Computed values

At the HSE06 level, KNaCu6S4 (space group C2/m) shows a calculated direct gap Eg^dir of 1.56 eV.
At the HSE06 level, Hf5Zr7N16 (space group Amm2) shows a calculated direct gap Eg^dir of 0.98 eV, a volumetric mass density of 8.67 g/cm³ and a signed distance to the hull of all other phases (positive above) of 26 meV per atom.
According to HSE06, AgZn2AlSe4 (space group I-42m) has a calculated direct gap Eg^dir of 2.16 eV, a volumetric mass density of 5.04 g/cm³ and a signed distance to the hull of all other phases (positive above) of 9 meV per atom.
At the HSE06 level, MgAl2SiO6 (space group R3) shows a calculated direct gap Eg^dir of 7.98 eV, a volumetric mass density of 3.95 g/cm³ and a signed distance to the hull of all other phases (positive above) of 103 meV per atom.
According to r²SCAN+U, Ca2Cu3O5 (space group Cmmm) has a calculated direct gap Eg^dir of 1.77 eV.
According to r²SCAN, AgPa3N4Se2 (space group R3m) has a calculated direct gap Eg^dir of 1.52 eV and a calculated band gap with SOC of 1.38 eV.
According to HSE06, In6MoO12 (space group R-3) has a calculated direct gap Eg^dir of 3.82 eV and a volumetric mass density of 6.98 g/cm³.
According to HSE06, Os7Ga12Al12 (space group Pm-3) has a calculated direct gap Eg^dir of 0.45 eV.
According to HSE06+D3, Ga16W2O24Se3S (space group Cm) has a calculated direct gap Eg^dir of 2.17 eV, a volumetric mass density of 6.67 g/cm³ and a signed distance to the hull of all other phases (positive above) of 38 meV per atom.
According to HSE06, Bi2O2ICl (space group P4/nmm) has a calculated direct gap Eg^dir of 2.83 eV.
At the optB86b-vdW level, NaPt2S3 (space group P-3m1) shows a calculated direct gap Eg^dir of 1.07 eV.
At the r²SCAN level, GaAlSiO4 (space group Pna2_1) shows a calculated direct gap Eg^dir of 3.50 eV.
According to HSE06, ZrIBr (space group Pnnm) has a calculated direct gap Eg^dir of 0.99 eV.
According to HSE06, Sr4Bi3PaO12 (space group P-1) has a calculated direct gap Eg^dir of 1.30 eV and a volumetric mass density of 7.39 g/cm³.
According to HSE06, Ag2TiS3 (space group P31m) has a calculated direct gap Eg^dir of 1.51 eV.
According to HSE06, CuScTe2 (space group P3m1) has a calculated direct gap Eg^dir of 1.48 eV and a calculated band gap with SOC of 0.57 eV.
At the HSE06 level, zinc-blende GeSi shows a calculated direct gap Eg^dir of 2.50 eV, a volumetric mass density of 3.91 g/cm³ and a signed distance to the hull of all other phases (positive above) of 18 meV per atom.
According to HSE06, CSe2 (space group I-42d) has a calculated direct gap Eg^dir of 2.04 eV, a volumetric mass density of 4.93 g/cm³ and a signed distance to the hull of all other phases (positive above) of 747 meV per atom.
At the HSE06 level, RbNbO3 (space group P4mm) shows a calculated direct gap Eg^dir of 3.75 eV and a calculated band gap with SOC of 2.87 eV.
According to HSE06, LuB3O6 (space group Cc) has a calculated direct gap Eg^dir of 7.51 eV.
At the HSE06 level, Cd2Te3O8 (space group C2) shows a calculated direct gap Eg^dir of 4.58 eV.
At the HSE06 level, LiGaGe2N4 (space group I-42m) shows a calculated direct gap Eg^dir of 3.50 eV.
According to HSE06+D3, SiS2-type BeBr2 has a calculated direct gap Eg^dir of 6.67 eV, a volumetric mass density of 3.61 g/cm³ and a signed distance to the hull of all other phases (positive above) of -1089 meV per atom. Experiment gives BeBr2 (Ibam) a density of 3.465 g/cm³ (orthorhombic, 298 K).
According to r²SCAN+rVV10, SrZnSiS4 (space group P31) has a calculated direct gap Eg^dir of 3.67 eV.
According to HSE06, NbNOF6 (space group P-1) has a calculated direct gap Eg^dir of 5.24 eV.
According to HSE06, AuAlTe2 (space group I-42d) has a calculated direct gap Eg^dir of 1.19 eV.
According to HSE06, AlSiCN (space group Pmc2_1) has a calculated direct gap Eg^dir of 3.94 eV.
According to HSE06, Cu(NH2)2 (space group C2/m) has a calculated direct gap Eg^dir of 2.98 eV.
According to HSE06, Cs4Al2O5 (space group Pnma) has a calculated direct gap Eg^dir of 4.01 eV.
At the r²SCAN+rVV10 level, NaSbO2 (space group Cc) shows a calculated direct gap Eg^dir of 2.45 eV.
At the HSE06 level, LiNbO2 (space group P63/mmc) shows a calculated direct gap Eg^dir of 2.44 eV, a calculated band gap with SOC of 2.38 eV, a volumetric mass density of 5.81 g/cm³ and a signed distance to the hull of all other phases (positive above) of -118 meV per atom.
At the HSE06 level, barite-type CaSO4 shows a calculated direct gap Eg^dir of 8.32 eV.